With DFT-HSE06, we obtain for a neutral H interstitial in Th3Sb4 in I-43d (28-atom cell) a calculated energy gap between occupied and unoccupied states of 0.000 eV.
Calculations on Ta₅WAu₂ in P4̄m2 with r2SCAN+SOC (remark: doubtful: it includes the strain energy of another functional's geometry) yield an excess enthalpy over a mechanical mixture of Pm3̄n W₃Au and Pm3̄n Ta₃Au of -4.564 meV per atom.
With DFT-HSE06, we obtain for Ti₄Ru₅Si in P4/mmm a density of states within about 0.4 eV of the Fermi energy of 0.123 states/eV per atom.
With vdW-DF-cx, we obtain for Ba₂LaRh (1 0 0) in P4/nmm (12.3-Å-thick slab) (remark: doubtful: it includes the strain energy of another functional's geometry) a γ_surf of 0.8 J m-2.
Calculations on Cs₂K₂HgSb₂ in R3̄m with r2SCAN+SOC (remark: doubtful: it includes the strain energy of another functional's geometry) yield a ΔEf of -0.6 eV/atom.
Calculations on LiAgMoO₄ (1 0 0) in I4̄ (10.1-Å-thick slab) with DFT-r2SCAN yield a calculated VBM–CBM gap of 3.2 eV.
Calculations on the neutral point defect Pb_Se in MgPbSSe in P6̄m2 (32 atoms/cell) with rSCAN (remark: doubtful) yield a cell spin magnetic moment of 0.131 μB and a max. atomic spin moment ms of 0.033 μB.
Calculations on Mg₃Y₂Cu₂ in Cmmm with DFT-HSE06 (remark: doubtful: it relaxed to a cell whose proportions differ from the given one's by over 8%) yield a calculated VBM–CBM gap of 0.0 eV.
With DFT-PBEsol, we obtain for a sheet of GeSSe a density of states within about 0.4 eV of the Fermi energy of 0.076 states/eV per atom.
With SevenNet-0 (machine-learned potential), we obtain for PbGeTeO₆ in P312 a stiffness matrix element C44 of 32.37 GPa, an isotropic Poisson ratio (VRH) of 0.312, an aggregate compressional wave velocity VP of 4.795 km s⁻¹, a shear sound speed (polycrystalline) of 2.505 km s⁻¹ and a θD from elastic constants of 344.0 K.
With DFT-PBEsol, we obtain for GdZnPO (112̄0) in R3̄m (3.9-Å-thick slab) a VBM depth below vacuum of 4.6 eV.
Calculations on Nb5Pd2 in I4/mmm with MS-PBEl (remark: doubtful: it includes the strain energy of another functional's geometry) yield a ΔEf of -0.2 eV/atom.
Calculations on the (10-10) surface of LaScPd2Ga2 in P-3m1 (3.8 Å film) with DFT-HSE06 (remark: doubtful) yield a density of states within about 0.2 eV of the Fermi energy of 0.884 states/eV per atom.
Calculations on Y₄SnSiS₂ in I4̄m2 with HISS yield an atomic volume of 25 Å³/atom.
Calculations on the point defect Ge_Sb (next to 4 Ga) in Ga₃AlPSb₃ in Amm2 (1 in every 12 substituted) with DFT-r2SCAN yield an energy of substitution of 0.6 eV.
Calculations on the neutral point defect Vac_Sc (next to 12 Cu, 1 Pd and 3 Sc) in Sc₃PdCu₈ in P3m1 (36 atoms/cell) with DFT-r2SCAN yield a density of states within about 0.4 eV of the Fermi energy of 0.574 states/eV per atom.